| formula | symmetry | case | method | remark | result | measured |
|---|---|---|---|---|---|---|
| Cs$_2$Cd$_2$OSe$_2$ | C2/m | P$_\text{Se}$ center, 1/8 substitution | LC-ωPBE | doubtful | theoretical widest gap near the Fermi level 5.835 eV | - |
| Nb$_2$Ir$_2$GaSb | I$\bar{4}$2d | - | MACE-MPA-0+D3(BJ) (machine-learned potential) | - | elastic constant C44 67.12 GPa; highest zone-centre vibration of the computed cell 217.1 cm⁻¹; Poisson's ratio (Hill average) 0.341; longitudinal speed of sound in a polycrystal 4.951 km/s; transverse speed of sound in a polycrystal 2.435 km/s; elastic Debye temperature 304.8 K | - |
| HfZrSi2 | P4/mmm | - | r2SCAN meta-GGA | - | volume 19 Å³/atom | - |
| CuGeSiP3 | Cm | (010) surface, 3.7 Å film | HSE06 hybrid DFT | - | theoretical band gap 1.4 eV | - |
| Hf$_2$Sn$_3$S$_4$Se$_6$ | P3m1 | Vac$_\text{Hf}^{0}$ center (next to 6 S), simulation box of 45 atoms | HSE06+D3(BJ) | - | theoretical widest gap near the Fermi level 0.203 eV; theoretical gap between filled and empty levels 0.203 eV | - |
| BaCu$_2$AgIn | I4mm | - | r2SCAN meta-GGA | - | formation energy -0.1 eV/atom | - |
| Ti4Ga2CN | P-3m1 | V substituting for Ti (next to 3 C), 1 in 16 | r2SCAN meta-GGA | - | lattice constant a 3.025 Å; lattice constant c 13.23 Å; mean distance from the doped site to its 3 nearest neighbours 2.025 Å; change in volume per atom -1.034 % | - |
| GdGa$_2$(11$\bar{2}$0) surface | P6/mmm | 6.3-Å-thick slab | HSE06 hybrid DFT | - | theoretical band gap 0.0 eV | - |
| Au$_5$Zn$_4$Ge(110) surface | P4/mmm | 4.5-Å-thick slab | r2SCAN meta-GGA | doubtful | density of states within about 0.2 eV of the Fermi level 0.296 states/eV per atom | - |
| Ag4GeSb3Te8 | R-3m | - | HSE06 hybrid DFT | - | formation energy -0.1 eV/atom | - |
| Cs$_5$CuAs$_2$ | R$\bar{3}$m | - | HSE12s | - | theoretical band gap 1.4 eV | - |
| TaIrRh(10$\bar{1}$0) surface | P6$_3$/mmc | 15.2-Å-thick slab | HSE06 hybrid DFT | doubtful: it includes the strain energy of another functional's geometry | surface energy 2.6 J/m2 | - |
| TiV$_2$Mn(100) surface | Immm | 4.4-Å-thick slab | PBEsol+SOC | doubtful | work function 3.8 eV | - |
| SnS2 | R-3m | Sc substituting for Sn (site 2 of 2), 1 in 12 | r2SCAN meta-GGA | doubtful: the moment doesn't fit the electron count, so bands are partly filled on this k-mesh | theoretical widest gap near the Fermi level 1.233 eV; theoretical gap between filled and empty levels 0.000 eV | SnS2 (P-3m1): band gap 2.28 eV (single crystal, p-type, halogen-free vapor transport, 5% excess sulfur) |
| Gd$_3$ScCu$_{16}$Ga$_4$ | P$\bar{4}$3m | - | BEEF-vdW | - | net magnetic moment 0.9 μB/atom | - |
| Pd$_2$In(010) surface | Pnma | 8.4-Å-thick slab | r2SCAN meta-GGA | - | density of states within about 0.2 eV of the Fermi level 0.405 states/eV per atom | - |
| LuPdSn | P31m | Vac$_\text{Pd}^{0}$ center (next to 3 Lu and 6 Sn), pure-element reservoirs, 27-atom supercell | HSE06 hybrid DFT | doubtful: it includes the strain energy of another functional's geometry | formation energy 2.4 eV | - |
| L12 VIr$_3$ | - | Fe$_\text{Ir}$ center, dopant: Fe, 4.17% | HSE06 hybrid DFT | - | density of states within about 0.4 eV of the Fermi level 0.346 states/eV per atom | - |
| Cs$_2$TeCl$_4$Br$_2$(101) surface | I4/mmm | 12.2-Å-thick slab | N12-SX | - | ionization energy 6.3 eV | - |
| CsK$_2$Cl$_3$ | Immm | - | GGA-PBEsol | - | formation energy -2.0 eV/atom | - |
| RhPtAg | P4/nmm | - | GGA-PBEsol | - | elastic constant C33 275.2 GPa; elastic constant C44 86.81 GPa; Poisson's ratio (Hill average) 0.320 | - |
| CaNiSi2 | - | (11-20) film, about 8 Å thick (on the ordered crystal's own axes), with Ba for the outermost Ca | HSE03+SOC | - | theoretical band gap 0.0 eV | - |
| Nb5As4 | I4/m | V substituting for Nb (12-fold site), 1 in 15 | BEEF-vdW | - | density of states within about 0.4 eV of the Fermi level 0.456 states/eV per atom | - |
| NbSnS2Se2 | P-3m1 | V substituting for Sn, 1 in 4 | HSE06 hybrid DFT | - | density of states within about 0.4 eV of the Fermi level 0.222 states/eV per atom; largest spin moment on one atom 1.799 μB | - |
| Al$_2$Se$_3$ (aluminium selenide) | Cmc2$_1$ | - | LMBJ | - | hole mass (harmonic mean over directions) 0.888 m_e | - |
| NiIn$_2$GeO$_6$ | R3 | Ni$_\text{Ge}^{0}$ center, simulation box of 40 atoms | DFT-LDA | - | net spin moment of the cell 8 μB; largest spin moment on one atom 1.526 μB | - |
| TaPd$_2$Cu(110) surface | P4/mmm | 10.0-Å-thick slab | r2SCAN meta-GGA | - | surface energy 2.0 J/m2 | - |
| Sc2AsSe | P4/mmm | neutral As-on-Se antisite, 32-atom cell | GGA-PBEsol | - | density of states within about 0.4 eV of the Fermi level 0.353 states/eV per atom | - |
| Ba4RhO6 | I4/mmm | - | r2SCAN meta-GGA | - | density of states within about 0.4 eV of the Fermi level 0.356 states/eV per atom | - |
| MnPd2Au3Ni6 | Pmm2 | - | MACE-MPA-0 (machine-learned potential) | - | formation energy 0.1 eV/atom | - |
| D022 NbPd$_3$ | - | Ta$_\text{Nb}$ center, 1/9 substitution | HSE06 hybrid DFT | - | substitution energy -0.3 eV | - |
| Y$_2$SbTe(110) surface | P4/mmm | 12.2-Å-thick slab | r2SCAN meta-GGA | doubtful | density of states within about 0.2 eV of the Fermi level 0.330 states/eV per atom | - |